DFT results

crystal	symmetry	system	method	remark	result	experimental value
Li4In3CoO8	C2/m	-	PBE+U	-	maximum site-projected spin moment 0.000 μ_B	-
rhombohedral La2FeAlO6	R-3	-	revPBE	not the ground state	maximum site-projected spin moment 3.969 μ_B	-
tetragonal Na5CoSO2	P4/mmm	(001) in-plane biaxial strain of -1.5%, no out-of-plane cell relaxation	PBE	-	maximum site-projected spin moment 1.756 μ_B; strain energy per atom 2.385 meV per atom; ⟨σ∥⟩ (tension positive) -1.264 GPa	-
Re2SeTe3	P3m1	-	PBE	doubtful	maximum site-projected spin moment 0.757 μ_B	-
hexagonal MnTe	P63/mmc	(0001) plane strained biaxially by +3.6%	PBEsol	-	maximum site-projected spin moment 3.965 μ_B; ⟨σ∥⟩ (tension positive) 2.679 GPa	unstrained MnTe (NiAs type, P63/mmc): ordered moment 5 μB (for Mn)
monoclinic SrCrGa3	P21/m	-	PBE	-	maximum site-projected spin moment 3.380 μ_B	-
Li3MoF6	Fm-3m	at 15 GPa	rSCAN	-	maximum site-projected spin moment 2.558 μ_B	-
Eu5Ta4O15	P-3m1	-	PBE+U	-	maximum site-projected spin moment 6.730 μ_B	-